{"formula": "Rb2HfBr6", "sg": "I4/m", "xc": "PET-OMat-S (machine-learned potential)", "frequency of the lowest Γ-point optical mode (negative values denote imaginary frequencies) [cm-1]": 13.87}
{"formula": "Mg4VSbAs6", "sg": "Cm", "xc": "PET-OMAD-S (machine-learned potential)", "frequency of the lowest Γ-point optical mode (negative values denote imaginary frequencies) [cm-1]": 26.39}
{"formula": "RbLiTe", "sg": "P4/nmm", "xc": "PET-OMat-S (machine-learned potential)", "frequency of the lowest Γ-point optical mode (negative values denote imaginary frequencies) [cm-1]": 57.11, "Tr(κ_L)/3 at 300 K [W m⁻¹ K⁻¹]": 1.545, "lattice thermal conductivity perpendicular to the c axis at 300 K [W m⁻¹ K⁻¹]": 1.882, "phonon thermal conductivity along the c-axis at 300 K [W m⁻¹ K⁻¹]": 0.873, "orientation-averaged phonon thermal conductivity at 300 K for isotopically pure material [W m⁻¹ K⁻¹]": 1.576}
{"formula": "Rb2PdSSe", "sg": "Imm2", "xc": "r²SCAN+D3(BJ)-ATM", "frequency of the lowest Γ-point optical mode (negative values denote imaginary frequencies) [cm-1]": 58.63, "average electronic part of the relative permittivity": 5.417, "directionally averaged long-wavelength refractive index": 2.327}
{"formula": "Mo3Cu", "sg": "P2/m", "xc": "PET-OMat-S (machine-learned potential)", "frequency of the lowest Γ-point optical mode (negative values denote imaginary frequencies) [cm-1]": 53.07}
{"formula": "GaN", "sg": "R3m", "case": "on the lattice of AlN", "xc": "GGA-PBEsol", "frequency of the lowest Γ-point optical mode (negative values denote imaginary frequencies) [cm-1]": 84.40, "average electronic part of the relative permittivity": 5.572, "directionally averaged long-wavelength refractive index": 2.361, "n_e − n_o": 0.010, "experiment": "unstrained GaN (P63mc): electronic permittivity 5.35; unstrained GaN (hexagonal, P63mc): refractive index 2.33 (at 1240 nm, at 1 eV)"}
{"formula": "Ag9Li", "sg": "P4/mmm", "xc": "r²SCAN", "frequency of the lowest Γ-point optical mode (negative values denote imaginary frequencies) [cm-1]": 29.81}
{"formula": "ordered WS1.25Se0.75", "sg": "P3m1", "case": "pressurized to 1.5 GPa", "xc": "r²SCAN+D3(BJ)", "frequency of the lowest Γ-point optical mode (negative values denote imaginary frequencies) [cm-1]": 19.87}
{"formula": "InGaAlN3", "sg": "Cmc2_1", "xc": "GGA-PBEsol", "frequency of the lowest Γ-point optical mode (negative values denote imaginary frequencies) [cm-1]": 82.77, "average electronic part of the relative permittivity": 6.075, "Tr(κ_L)/3 at 300 K [W m⁻¹ K⁻¹]": 61.43, "orientation-averaged phonon thermal conductivity at 300 K for isotopically pure material [W m⁻¹ K⁻¹]": 62.78, "directionally averaged long-wavelength refractive index": 2.465}
{"formula": "TaTiSi2As2", "sg": "P4mm", "xc": "GGA-PBEsol", "frequency of the lowest Γ-point optical mode (negative values denote imaginary frequencies) [cm-1]": 115.2, "phonon resistivity ρ_ph perpendicular to c at T = 300 K [μΩ-cm]": 16.59, "c-axis resistivity due to electron-phonon scattering at 300 K [μΩ-cm]": 71.37, "electron-phonon coupling parameter": 0.298, "mean free path l_e of conduction electrons at 300 K [nm]": 10.51}
{"formula": "Pt2Pd2Mg", "sg": "Immm", "xc": "r²SCAN", "frequency of the lowest Γ-point optical mode (negative values denote imaginary frequencies) [cm-1]": 67.19}
{"formula": "B1 PbS", "case": "strained +1.5% in shear between [110] and [001]", "xc": "r²SCAN+rVV10", "frequency of the lowest Γ-point optical mode (negative values denote imaginary frequencies) [cm-1]": 55.08}
{"formula": "WMo2", "sg": "P-1", "case": "(010) biaxial strain, ε = -1.5%", "xc": "PET-MAD-S 1.6 (machine-learned potential)", "frequency of the lowest Γ-point optical mode (negative values denote imaginary frequencies) [cm-1]": 102.6}
{"formula": "In3GaP3Sb", "sg": "R3m", "case": "[1-100] axis strained by +3%, remaining dimensions unchanged", "xc": "PET-OMat-S (machine-learned potential)", "frequency of the lowest Γ-point optical mode (negative values denote imaginary frequencies) [cm-1]": 38.76}
{"formula": "Li3Te2", "sg": "P-3m1", "xc": "PET-OMAD-S (machine-learned potential)", "frequency of the lowest Γ-point optical mode (negative values denote imaginary frequencies) [cm-1]": 31.44}
{"formula": "MnSn", "sg": "P2_13", "case": "lattice parameters set to MnGe values", "xc": "r²SCAN", "frequency of the lowest Γ-point optical mode (negative values denote imaginary frequencies) [cm-1]": 126.7}